Calculations on trigonal MnTe2 [P-3m1] with r2SCAN, from the optical spectrum yield a free-carrier plasma energy of 3.98 eV.